{"compound": "Co1 Sn1", "system": "film with its surfaces parallel to the (10-10) planes, ~10 Å thick, outermost Sn replaced by Pb", "method": "PBEsol+DMFT", "largest long-lived d-shell local moment in the paramagnetic state [μ_B]": 0.400, "maximum equal-time d-shell moment [μ_B]": 1.429, "QP mass enhancement": 1.661}
{"compound": "alpha-silver gallate", "space_group": "R-3m, #166", "system": "substitutional Pd impurity at the Ga site, 1/7 substitution", "method": "PBEsol+DMFT", "largest long-lived d-shell local moment in the paramagnetic state [μ_B]": 0.747, "maximum equal-time d-shell moment [μ_B]": 1.198}
{"compound": "Al5 Ni1 Ti1", "space_group": "P4/mmm, #123", "system": "substitutional Zn impurity at the Ni site, 1/4 substitution", "method": "PBEsol+DMFT", "largest long-lived d-shell local moment in the paramagnetic state [μ_B]": 0.196, "maximum equal-time d-shell moment [μ_B]": 1.668}
{"compound": "CaZrMn4Si4", "space_group": "P4/mmm", "method": "PBEsol+DMFT", "largest long-lived d-shell local moment in the paramagnetic state [μ_B]": 1.884, "maximum equal-time d-shell moment [μ_B]": 2.555}
{"compound": "Ti3VC2P2", "space_group": "P3m1", "system": "neutral P-on-C antisite (next to 3 Ti and 3 V), 32-atom cell", "method": "PBEsol+DMFT", "largest long-lived d-shell local moment in the paramagnetic state [μ_B]": 0.159, "maximum equal-time d-shell moment [μ_B]": 1.798}
{"compound": "MnNiSe2", "space_group": "P-3m1", "method": "PBEsol+DMFT", "largest long-lived d-shell local moment in the paramagnetic state [μ_B]": 4.226, "maximum equal-time d-shell moment [μ_B]": 4.301}
{"compound": "Co1 Ga1 Se8 V3", "space_group": "R3m, #160", "method": "PBEsol+DMFT", "largest long-lived d-shell local moment in the paramagnetic state [μ_B]": 0.807, "maximum equal-time d-shell moment [μ_B]": 1.943}
{"compound": "Mo2 Nb1 V5", "space_group": "I4/mmm, #139", "method": "PBEsol+DMFT", "largest long-lived d-shell local moment in the paramagnetic state [μ_B]": 0.550, "maximum equal-time d-shell moment [μ_B]": 1.974}